DFT (PBEsol) gives InGa2As2Sb (I-4m2) ([110], [001] shear strain component = +2.4%) a lowest q = 0 optical phonon frequency ν_opt (minus sign if imaginary) of 52.69 1/cm.